Computed values

Task: estimate the rev-vdW-DF2 result for an ordered monolayer of the thiol C12H26S (R-SH → RS* + ½ H2, R = dodecyl) on uncoated TiC(100) substrate (3.57 × 10¹⁴ molecules/cm², 1 per cell) (remark: this kind of calculation missed its lab check; such tilts were far too large).
Answer: chain tilt θt away from the perpendicular to the surface 53 degrees

Q: What does rev-vdW-DF2 give for an ordered monolayer of the alcohol C10H5F17O (R-OH → RO* + H*, R = 1H,1H,2H,2H-perfluorodecyl, H* on a surface anion) on bare rutile SnO2(110) (2.33 molecules per nm², 1 per cell) (remark: this kind of calculation missed its lab check; sensitive to the slab's thickness; such tilts were far too large)?
A: The chain tilt θt away from the perpendicular to the surface is 54 degrees.

Task: estimate the rev-vdW-DF2 result for an ordered monolayer of the sulfonic acid C4H10O3S (R-SO3H → RSO3* + H*, R = butyl, H* on a surface anion) on bare monoclinic ZrO2(001) substrate (3.73 × 10¹⁴ molecules/cm², 1 per cell) (remark: this kind of calculation missed its lab check; such tilts were far too large).
Answer: chain tilt θt away from the perpendicular to the surface 41 degrees

Q: What does rev-vdW-DF2 give for an ordered monolayer of the thiol C6HF5S (R-SH → RS* + H*, R = pentafluorophenyl, H* on a surface anion) on pristine anatase TiO2(101) (2.58 × 10¹⁴ molecules/cm², 1 per cell) (remark: this kind of calculation missed its lab check; such tilts were far too large)?
A: The chain tilt θt away from the perpendicular to the surface is 63 degrees.

Q: What does rev-vdW-DF2 give for an ordered monolayer of the carboxylic acid C12H25NO2 (R-COOH → RCOO* + ½ H2, R = 11-aminoundecyl) on bare Ag(111) (4.63 molecules per nm², 1 per cell) (remark: this kind of calculation missed its lab check; such tilts were far too large)?
A: The chain tilt θt away from the perpendicular to the surface is 38 degrees.

Task: estimate the rev-vdW-DF2 result for an ordered monolayer of the phosphonic acid C12H24F3O3P (R-PO(OH)2 → RPO3H* + ½ H2, R = 12,12,12-trifluorododecyl) on uncoated TiN(100) substrate (3.74 × 10¹⁴ molecules/cm², 1 per cell) (remark: this kind of calculation missed its lab check; such tilts were far too large).
Answer: chain tilt θt away from the perpendicular to the surface 49 degrees

Q: What does rev-vdW-DF2 give for an ordered monolayer of the carboxylic acid C12H25NO2 (R-COOH → RCOO* + ½ H2, R = 11-aminoundecyl) on bare Ir(111) (5.24 molecules per nm², 1 per cell) (remark: this kind of calculation missed its lab check; such tilts were far too large)?
A: The chain tilt θt away from the perpendicular to the surface is 28 degrees.

Task: estimate the rev-vdW-DF2 result for an ordered monolayer of the alcohol C8H18O (R-OH → RO* + ½ H2, R = octyl) on Ta(110) (clean surface) (4.35 × 10¹⁴ molecules/cm², 1 per cell) (remark: this kind of calculation missed its lab check; such tilts were far too large).
Answer: chain tilt θt away from the perpendicular to the surface 36 degrees